## In₂Mo₃O₁₂ in Pbcn, Cu at an interstitial site
r2SCAN results
binding energy of one added Cu atom: -1.94 eV
volume that one added Cu atom takes up: -8.0 Å³
change of the cell's net moment with one Cu atom added: 1 μB

## HfAl₄C₄ in P-3m1, Cu at an interstitial site
r2SCAN results
binding energy of one added Cu atom: -1.80 eV
volume that one added Cu atom takes up: 7.8 Å³
change of the cell's net moment with one Cu atom added: 0.00 μB

## Nd₃SbTe₂ in Immm, Cu at an interstitial site
r2SCAN+rVV10 results
remark: 4f moments left out
binding energy of one added Cu atom: -1.14 eV
volume that one added Cu atom takes up: 7.6 Å³
change of the cell's net moment with one Cu atom added: 0.00 μB

## Ca₂Nd₂FeNb₃O₁₄ in P2/c, Cu at an interstitial site
r2SCAN+U results
remark: 4f moments left out
binding energy of one added Cu atom: -2.24 eV
volume that one added Cu atom takes up: 12.5 Å³
change of the cell's net moment with one Cu atom added: 1 μB

## double perovskite Nd₂MgTiO₆, Cu at an interstitial site
r2SCAN results
binding energy of one added Cu atom: -5.20 eV
volume that one added Cu atom takes up: 16.4 Å³

## β-NaFeO2-type MgSnN₂, Cu at an interstitial site
r2SCAN results
remark: may include the filling of a band
binding energy of one added Cu atom: -3.43 eV

## WMo₃ in Fm-3m, Cu at an interstitial site
r2SCAN results
remark: sensitive to the k-mesh
binding energy of one added Cu atom: -6.85 eV

## Ca2Zr3O8 in C2/m, interstitial Cu
r2SCAN results
remark: may include the filling of a band
binding energy of one added Cu atom: -3.46 eV

## Nd2Hf2O7 in Fd-3m, interstitial Cu
r2SCAN results
remark: in a cell of 22 atoms
binding energy of one added Cu atom: -4.44 eV
volume that one added Cu atom takes up: 6.0 Å³

## Cr₅N₆ in P6₃/mcm, Cu at an interstitial site
r2SCAN results
remark: may include the filling of a band
binding energy of one added Cu atom: -1.38 eV

## ScIrO4 in P21/c, interstitial Cu
r2SCAN results
remark: may include the filling of a band
binding energy of one added Cu atom: -0.61 eV

## CaF2-type CoSi₂, Cu at an interstitial site
r2SCAN results
remark: with one Co atom pushed out of its site, with the framework broken
binding energy of one added Cu atom: -0.72 eV

## HfNbO₄ in I4₁md, Cu at an interstitial site
r2SCAN results
remark: may include the filling of a band
binding energy of one added Cu atom: -3.08 eV

## V₄SiC₂ in Cmcm, Cu at an interstitial site
r2SCAN results
binding energy of one added Cu atom: -4.01 eV
volume that one added Cu atom takes up: 15.6 Å³
change of the cell's net moment with one Cu atom added: 0.00 μB

## Zr₈C₄O₃ in C2/m, Cu at an interstitial site
r2SCAN results
binding energy of one added Cu atom: -1.77 eV
volume that one added Cu atom takes up: 11.1 Å³
change of the cell's net moment with one Cu atom added: 0.00 μB

## Al7C3N3 in P63mc, interstitial Cu
r2SCAN results
binding energy of one added Cu atom: -2.50 eV
volume that one added Cu atom takes up: 9.0 Å³
change of the cell's net moment with one Cu atom added: 0.00 μB